Computed values

ordered CaZnSi₀.₅Ge₀.₅ in P6̄m2 by r²SCAN => lowest zone-center optical phonon frequency (negative if imaginary) 79.63 cm^-1
Nb-W compound Nb₂W₅ in R3̄m, +0.5% isotropic strain within the (0001) plane by HSE => atomic volume 16.4 Å3/atom
rubidium phosphide RbP₃ in I4/mcm by PET-OMAD-S (machine-learned potential) => atomic volume 31.8 Å3/atom
Mg-Pt-Pd compound Mg₃PtPd₂ in P4/mmm by GGA-PBEsol => atomic volume 15.4 Å3/atom
strontium bismuth silver selenide SrBiAgSe₃ in Cmcm by r²SCAN+D3(BJ) => theoretical energy gap 1.53 eV
bismuth tin oxide Bi₁₂SnO₂₀ in I23, -3.6% axial strain in the [111] direction by r²SCAN (remark: without LO-TO splitting) => highest phonon wavenumber at q = 0 (without LO–TO splitting) 648 cm^-1
MgSiO₃ in Pmma by HSE06+D3(BJ) (remark: doubtful: it includes the strain energy of another functional's geometry) => ΔE_f -2.94 eV/atom [observed: MgSiO3 (enstatite, Pbca): formation enthalpy -1545.6 kJ/mol (298.15 K)]
Sc₂SbBi in P6₃/mmc, pressure: 1 GPa by GGA-PBEsol (remark: without LO-TO splitting) => highest phonon wavenumber at q = 0 (without LO–TO splitting) 250 cm^-1
silver copper bismuth oxide Ag₂CuBiO₄ in P1 by RPA@r²SCAN (remark: doubtful: it includes the strain energy of another functional's geometry) => ΔE_f -0.41 eV/atom
Sr-La-Cu-In compound SrLaCuIn in F4̄3m, at the lattice parameters of SrLaAuIn by GGA-PBEsol => DOS near E_F (about ±0.2 eV) 0.747 states/eV per atom, ⟨v_F⟩ 4.059 10⁵ m/s, free-carrier plasma energy averaged over all directions 3.969 eV, direction-averaged ρλ 15.88 10⁻¹⁶ Ω m²
GeAs₂Te₄ in R3̄m, +2.4% isotropic strain within the (0001) plane by r²SCAN+rVV10 => atomic volume 28.3 Å3/atom
ordered Mg₀.₅Cd₀.₂₅Zn₀.₂₅Se in Cm, +1.6% isotropic strain within the (001) plane by GGA-PBEsol => total energy per atom referenced to zero strain 2.635 meV/atom, mean biaxial stress (tension positive) 1.018 GPa
Pt-Zn compound Pt₄Zn in I4/m by HISS => atomic volume 14.8 Å3/atom
Cd₃BeTe₃Se in R3m by GGA-PBEsol => atomic volume 29.2 Å3/atom
TiAs₂O₆F₂ in P3̄m1 by HSE06+D3 => theoretical energy gap 4.28 eV
Ca₃S₂Se in P3̄m1, -2.4% isotropic strain within the (101̄0) plane by r²SCAN => atomic volume 23.4 Å3/atom